Computed values

crystal, system, functional, remark, isotropic ¹¹⁵In hyperfine coupling [MHz], principal ¹¹⁵In hyperfine value (smallest in size) [MHz], principal ¹¹⁵In hyperfine value (middle in size) [MHz], principal ¹¹⁵In hyperfine value (largest in size) [MHz]
"a-InGaZnO4 (low density, 5.53 g/cc)", "In atom (neighbours O at 2.05, 2.11, 2.16, 2.18, 2.24 and 2.36 Å; nearest metal Zn at 2.98 Å; 4.3 Å from the defect) at interstitial H (charge 0; as H on metal; nearest metals Zn at 1.8 Å, Zn at 1.8 Å, Zn at 3.4 Å, Zn at 3.4 Å and Ga at 3.5 Å)", r2SCAN, a learned potential made the glass; this method's Ga and In couplings were 30 to 70% too small in two measured radicals; the isotropic part lacks core polarization; this form is never the stable one in HSE06, -21.1, -18.2, -22.3, -22.8